[r2SCAN meta-GGA] cubic Al3Zn (space group Pm-3m): calculated band gap = 0.0 eV
[r2SCAN meta-GGA] monoclinic O7Sn2Ta2 (space group Cc): density = 7.71 g/cm³, energy above competing phases = 85 meV/atom, cohesive energy = 6.26 eV/atom [expt.: O7Sn2Ta2 (sukulaite, Fd-3m): density 8.33 g/cm³ (synthetic)]
[r2SCAN meta-GGA] tetragonal Ni2P2Zr (space group I4/mmm): net moment = 0.0 μB per atom
[an optimally tuned hybrid (PBE-based, with a spin-orbit correction)] sillenite-type Bi12O20Ti: calculated excess of the least direct gap over the band gap, by the optimally tuned hybrid = 0.28 eV
[r2SCAN meta-GGA] monoclinic BiK5O4W (space group P21): electronic permittivity = 4.77, lowest optical vibration = 21 cm⁻¹, highest vibration at Γ, with the longitudinal shift = 951 cm⁻¹, frequency of K in step with its own copies = 112 cm⁻¹
[r2SCAN+D4] tetragonal AsIO4 (space group P4/n): calculated band gap = 2.3 eV
[r2SCAN, for the best-conducting or the mean polarisation] hexagonal MgPtSn (space group P63mc): energy of the lowest plasmon for the best-conducting or the mean polarisation = 14.54 eV
[vdW-DF3-opt2] orthorhombic As7Cl2Ga9S2 (space group Imm2): energy of formation = -0.5 eV per atom
[r2SCAN meta-GGA] rhombohedral cesium hexafluorovanadate(V) (space group R-3): volume = 17 Å³ per atom
[HSE06+D3] monoclinic zinc phosphorus triselenide (space group C2/m): net moment = 0.0 μB per atom
[r2SCAN+rVV10] orthorhombic As2CsPdTl (space group Cmcm): lowest optical vibration at Γ = 28 cm⁻¹, highest vibration at Γ, with the longitudinal shift = 285 cm⁻¹
[GGA-PBEsol] tetragonal Ca2Pb5Si (space group P4/mmm): net moment = 0.0 μB per atom
[r2SCAN meta-GGA] Cs2KLaF6 (space group Fm-3m): volume = 23 Å³ per atom
[r2SCAN meta-GGA] NbAlB4 (space group P6/mmm): resistivity at 300 K of a square wire 8 nm wide in r2SCAN = 26.1 μΩ cm
[r2SCAN+rVV10] orthorhombic AsKSr (space group Pnma): density = 3.34 g/cm³, cohesive energy = 2.99 eV/atom
[r2SCAN+rVV10] tetragonal sodium fluoride (space group P42/m): density = 2.57 g/cm³, energy above competing phases = 39 meV/atom, cohesive energy = 3.95 eV/atom [expt.: NaF (Fm-3m): cohesive energy 760 kJ/mol, or 3.94 eV per atom (atomization energy of the solid, per formula unit); NaF (cubic, Fm-3m): density 2.79 g/cm³ (single crystal, 298 K)]